## Cs9K3In2As6 [Pm]
r2SCAN+D3(BJ)-ATM results
electron effective mass m*: 0.23 mₑ

## trigonal Pb2 S1 Se2 Sn1 [P3m1, #156]
LAK results
electron effective mass m*: 0.18 mₑ

## trigonal S1 Se1 W1 [P3m1, #156]
MS2 results
remark: doubtful
electron effective mass m*: 0.70 mₑ

## hexagonal gallium sulfide (GaS) [P-6m2, #187]
GLLB-SC results
electron effective mass m*: 0.55 mₑ

## monoclinic ordered W0.5Mo0.5SSe [Cm, #8]
optB88-vdW results
remark: doubtful
electron effective mass m*: 0.72 mₑ

## alpha-GeSe [Pnma], sheet, 2 layers
rVV10 results
electron effective mass m*: 0.18 mₑ

## ScSb3Se2Te4 [Pm]
PBE+D3(BJ) results
electron effective mass m*: 0.27 mₑ

## monoclinic ordered W0.5Mo0.5O3 [Pm, #6], two-dimensional (2D) nanosheet, 1 layer
DFT-PBE results
electron effective mass m*: 0.52 mₑ